Calculated properties

Compound; Space group; System; Functional; Remark; Result; observed
YThPd2; Amm2; (001) surface; DFT (r2SCAN); -; "adsorption energy of H by r2SCAN -0.673 eV; adsorption energy of CO by r2SCAN -1.70 eV; adsorption energy of H less that of CO by r2SCAN 1.03 eV"; -
SnTi3Ca4Si4O20; P-1, triclinic; -; DFT (r2SCAN); -; "shear modulus 70 GPa; Young's modulus 178 GPa"; -
Sn5Ni6Y3; Immm, orthorhombic; neutral nickel monovacancy (V(Ni)), Ni-rich chemical potentials; DFT (r2SCAN); -; formation energy 0.7 eV; -
Gd24InGa7O48; Cm; -; DFT (r2SCAN); -; volume 14 Å³/atom; -
SnLi2TeO6; Pnn2, orthorhombic; -; r2SCAN+rVV10; -; magnetic moment 0.0 μB/atom; -
MgNi2Sb; P63/mmc; -; DFT (r2SCAN); -; bulk modulus 111 GPa; -
CrNi5; Cmmm; -; r2SCAN+rVV10; -; bulk modulus 207 GPa; -
(001)-oriented FeLa3Br3 surface; P2_1/m, monoclinic; -; DFT (r2SCAN); -; adsorption energy of whole H2 in r2SCAN -0.06 eV; -
SnIn2ZnAs4; I-42m, tetragonal; neutral zinc monovacancy (V(Zn)); r2SCAN+rVV10; -; change of the net moment by a vacancy 0.00 μB; -
WSi8As7S8; P1, triclinic; -; r2SCAN+rVV10; -; formation energy -0.2 eV/atom; -
A15 PtTi3; -; -; DFT (r2SCAN); -; "density 8.82 g/cm³; energy above competing phases -117 meV/atom; cohesive energy 5.63 eV/atom; states at Fermi level 0.71 per eV per atom"; -
Cr2LaCaO6; Pmn2_1, orthorhombic; -; DFT (r2SCAN); -; "shear modulus 95 GPa; Young's modulus 247 GPa"; -
(010)-oriented OsTi3Zr12Pb16O48 surface; P1, triclinic; -; DFT (r2SCAN); -; surface energy 1.2 J/m2; -
AgSbSe; Pnma, orthorhombic; temperature: 300; DFT (r2SCAN); -; lattice thermal conductivity along c at 300 K by the Boltzmann equation in r2SCAN 0.76 W/(m K); -
DyTiSi; P4/nmm; (001) surface; RPBE; on (001), next to Dy and Si; "barrier to splitting gaseous N2 in RPBE 0.52 eV; transition-state energy for splitting N2 in RPBE 0.524 eV"; -
BiLaO4; C2/c, monoclinic; -; hybrid DFT (HSE06); -; "calculated least direct gap 2.73 eV; calculated band gap with spin-orbit coupling 2.72 eV; density 7.74 g/cm³; energy above competing phases 36 meV/atom"; -
CrPm16Se7O48; P-1, triclinic; -; DFT (r2SCAN); 4f moments left out; magnetic moment 0.0 μB/atom; -
SrS3; Pc, monoclinic; -; hybrid DFT (HSE06); -; "calculated least direct gap 2.28 eV; calculated band gap with spin-orbit coupling 2.27 eV"; -
Ti3ON; C2/m; -; DFT (r2SCAN); -; magnetic moment 0.0 μB/atom; -
(001)-oriented GeSeS surface; P2_1/c, monoclinic; -; DFT (r2SCAN); -; surface energy 0.0 J/m2; -
Hg3K2Ge2Se8; Aea2, orthorhombic; -; r2SCAN+rVV10; -; formation energy -0.6 eV/atom; -
Sc3AuO6; P-1, triclinic; -; hybrid DFT (HSE06); -; formation energy -2.8 eV/atom; -
Ga2BaGeSe6; P1, triclinic; -; hybrid DFT (HSE06); -; calculated band gap 2.8 eV; Ga2BaGeSe6 (R3): band gap = 2.81 eV
Cu3InTe4; P-4m2; neutral Cu vacancy, Cu-rich; r2SCAN+rVV10; -; formation energy 0.6 eV; -